{"compound": "β-Si₃N₄(0001) with 6.0 NH₂/nm² and 6.0 NH/nm²", "system": "band of the N-H stretch of hydrogen-bonded NH2 bonded to two Si (the lower in wavenumber of 2 such; one mode per cell) at the reacting site after the step N-H* + MoF6 → N-MoF5* + HF, simulation cell of 1.5 nm²", "method": "r²SCAN+rVV10", "remark": "such values missed their lab check in r2SCAN+rVV10; the product may have lower forms", "vibrational frequency in the harmonic approximation [cm⁻¹]": 2934, "harmonic band position after H → D exchange [cm⁻¹]": 2144}
{"compound": "4H-SiC", "space_group": "P63mc", "system": "interstitial C next to interstitial N, 4H polytype, charge +1, Cs symmetry, local vibrational mode: the 2nd highest of 5", "method": "RPBE at r²SCAN's lattice", "vibrational frequency in the harmonic approximation [cm⁻¹]": 1366}
{"compound": "zircon-type HfSiO₄", "system": "Si–F defect pair (Si_Hf–F_O), charge -1, C1 symmetry, local vibrational mode: the only one, mainly a stretch of Si-F, in a phonon gap", "method": "r2SCAN", "remark": "its lab check passed, but had no case like this", "vibrational frequency in the harmonic approximation [cm⁻¹]": 831, "ω_harm (²⁸Si → ³⁰Si at one Si 1.61 Å from defect F) [cm⁻¹]": 821}
{"compound": "Si(001)(2×1)-Cl", "system": "band of the Si-Cl stretch of Cl bonded to Si (one mode per cell) at the reacting site before the step SiCl2(g) + Cl* → SiCl3* (at a surface Si atom), simulation cell of 2.4 nm²", "method": "rev-vdW-DF2", "vibrational frequency in the harmonic approximation [cm⁻¹]": 528}
{"compound": "α-cristobalite SiO2(101) with 4.9 single silanols per nm²", "system": "band of the antisymmetric C-H stretch of CH3 bonded to C (the higher in wavenumber of 2 such; 2 modes per cell) at the reacting site after the step O-H* + Hf(MeCp)2Me(OMe) → O-Hf(MeCp)2(OMe)* + CH4, 1.6 nm² cell", "method": "r²SCAN+rVV10", "remark": "such values missed their lab check in r2SCAN+rVV10; the product may have lower forms", "harmonic vibrational frequency (intensity-weighted average) [cm⁻¹]": 3131, "anharmonicity-corrected wavenumber (Morse model) [cm⁻¹]": 3006, "harmonic band position after H → D exchange [cm⁻¹]": 2318}
{"compound": "amorphous InGaZnO4 with 6.9 OH per nm²", "system": "band of the O-H stretch of OH bonded to Ga (one mode per cell), 1.2 nm² cell", "method": "r²SCAN+rVV10", "remark": "such values missed their lab check in r2SCAN+rVV10; one small patch, and a learned potential made the glass", "vibrational frequency in the harmonic approximation [cm⁻¹]": 3812, "anharmonicity-corrected wavenumber (Morse model) [cm⁻¹]": 3626, "harmonic band position after H → D exchange [cm⁻¹]": 2775}
{"compound": "gaseous HfCl2I", "system": "name: dichloroiodohafnium", "method": "ωB97X-D3(BJ)", "harmonic vibrational wavenumber (mode 1 of 6, in increasing order) [cm⁻¹]": 46, "harmonic vibrational wavenumber (mode 2 of 6, in increasing order) [cm⁻¹]": 60, "harmonic vibrational wavenumber (mode 3 of 6, in increasing order) [cm⁻¹]": 83, "harmonic vibrational wavenumber (mode 4 of 6, in increasing order) [cm⁻¹]": 216, "harmonic vibrational wavenumber (mode 5 of 6, in increasing order) [cm⁻¹]": 382, "harmonic vibrational wavenumber (mode 6 of 6, in increasing order) [cm⁻¹]": 394}
{"compound": "gaseous RuH2⁺", "system": "quartet, rearranged, cation of: ruthenium dihydride", "method": "ωB97X-D3(BJ)", "harmonic vibrational wavenumber (mode 1 of 3, in increasing order) [cm⁻¹]": 806, "harmonic vibrational wavenumber (mode 2 of 3, in increasing order) [cm⁻¹]": 1457, "harmonic vibrational wavenumber (mode 3 of 3, in increasing order) [cm⁻¹]": 3390}
{"compound": "monoclinic HfO₂", "system": "H–S defect pair (Hᵢ–S_O), charge +1, at a 3-fold site of O, C1 symmetry, local vibrational mode: the highest of 2, mainly a stretch of O-H", "method": "r2SCAN", "vibrational frequency in the harmonic approximation [cm⁻¹]": 3557, "wavenumber ν̃ in the harmonic approximation for ²H on the defect's H site [cm⁻¹]": 2585, "ω_harm (¹⁶O→¹⁸O, one O at 0.97 Å from defect H) [cm⁻¹]": 3546}
{"compound": "gaseous RhHCl", "system": "name: chlorohydridorhodium", "method": "ωB97X-D3(BJ)", "harmonic vibrational wavenumber (mode 1 of 3, in increasing order) [cm⁻¹]": 398, "harmonic vibrational wavenumber (mode 2 of 3, in increasing order) [cm⁻¹]": 552, "harmonic vibrational wavenumber (mode 3 of 3, in increasing order) [cm⁻¹]": 2286}
{"compound": "Ge(100)-(2×1):H with one H bonded to each Ge of every dimer", "system": "band of the skeletal bend at N bonded to two C and Hf (mixed with the skeletal bend at Hf bonded to Ge and three N; N-C stretch of CH3 bonded to N; the highest in wavenumber of 3 such; one mode per cell) at the reacting site after the step Ge-H* + Hf(NEtMe)4 → Ge-Hf(NEtMe)3* + HNEtMe, simulation cell of 1.3 nm²", "method": "PBEsol", "remark": "the product may have lower forms", "vibrational frequency in the harmonic approximation [cm⁻¹]": 1135}
{"compound": "α-Al₂O₃", "space_group": "R3̄c", "system": "O–C defect pair (Oᵢ–C_Al), charge +2, C1 symmetry, local vibrational mode: the highest of 5", "method": "HSE06 at r²SCAN's lattice", "remark": "its lab check passed, but had no case like this", "vibrational frequency in the harmonic approximation [cm⁻¹]": 1195}
{"compound": "monoclinic ZrO2", "space_group": "P21/c", "system": "C on O's site next to C on O's site, charge 0, at a 4-fold site of O and a 3-fold site of O, C1 symmetry, local vibrational mode: the only one, mainly a stretch of C-C", "method": "PBEsol at r²SCAN's lattice", "remark": "its lab check passed, but had no case like this", "vibrational frequency in the harmonic approximation [cm⁻¹]": 1348}
{"compound": "NH₂/H-terminated AlN(101̄0) (one NH₂ on each surface Al, one H on each surface N)", "system": "band of the Al-N stretch of NH2 bonded to Al and Hf (one mode per cell) at the reacting site after the step N-H* + HfCl4 → N-HfCl3* + HCl, simulation cell of 0.9 nm²", "method": "rev-vdW-DF2", "remark": "the product may have lower forms; less sure, as it couples to atoms that were held", "vibrational frequency in the harmonic approximation [cm⁻¹]": 614}
{"compound": "gaseous TiH2F", "system": "name: fluorodihydridotitanium", "method": "ωB97X-D3(BJ)", "harmonic vibrational wavenumber (mode 1 of 6, in increasing order) [cm⁻¹]": 334, "harmonic vibrational wavenumber (mode 2 of 6, in increasing order) [cm⁻¹]": 374, "harmonic vibrational wavenumber (mode 3 of 6, in increasing order) [cm⁻¹]": 588, "harmonic vibrational wavenumber (mode 4 of 6, in increasing order) [cm⁻¹]": 781, "harmonic vibrational wavenumber (mode 5 of 6, in increasing order) [cm⁻¹]": 1677, "harmonic vibrational wavenumber (mode 6 of 6, in increasing order) [cm⁻¹]": 1738}
{"compound": "β-Ga₂O₃", "space_group": "C2/m", "system": "vacancy–N defect pair (V_Ga–N_O), charge +3, at a 4-fold site of Ga and a 3-fold site of O, C1 but nearly Cs symmetry, local vibrational mode: the 2nd highest of 3", "method": "r2SCAN", "remark": "its lab check passed, but had no case like this; the defect's name may not fit its relaxed structure", "vibrational frequency in the harmonic approximation [cm⁻¹]": 1011, "harmonic vibrational frequency with the defect's ¹⁴N replaced by ¹⁵N [cm⁻¹]": 987}
{"compound": "gaseous CoS2", "system": "name: cobalt disulfide", "method": "ωB97X-D3(BJ)", "remark": "a ground state's spin is unsure", "harmonic vibrational wavenumber (mode 1 of 4, in increasing order) [cm⁻¹]": 82, "harmonic vibrational wavenumber (mode 2 of 4, in increasing order) [cm⁻¹]": 121, "harmonic vibrational wavenumber (mode 3 of 4, in increasing order) [cm⁻¹]": 350, "harmonic vibrational wavenumber (mode 4 of 4, in increasing order) [cm⁻¹]": 422}
{"compound": "2H-WSe2", "space_group": "P63/mmc", "system": "interstitial H, 2H polytype, at the measured lattice, charge +1, D3h symmetry, local vibrational mode: the 2nd highest of 2", "method": "RPBE", "vibrational frequency in the harmonic approximation [cm⁻¹]": 723}
{"compound": "Mo(110) (clean)", "system": "band of the in-plane vibration of H bonded to three Mo (mixed with the up-and-down vibration of H bonded to three Mo; the higher in wavenumber of 2 such; one mode per cell) at the reacting site before the step Br* + H* → HBr (earlier: HBr dissociates at a bond to H), simulation cell of 1.1 nm²", "method": "rev-vdW-DF2", "remark": "such values missed their lab check in r2SCAN+rVV10", "vibrational frequency in the harmonic approximation [cm⁻¹]": 815}